Au2ZnAl in No. 12 | r2SCAN | orbital-resolved DOS at EF for Au 5d (eV⁻¹ per Au atom) 0.058 | orbital-resolved DOS at EF for Zn 3d (eV⁻¹ per Zn atom) 0.006 | orbital-resolved DOS at EF for Al 3p (eV⁻¹ per Al atom) 0.24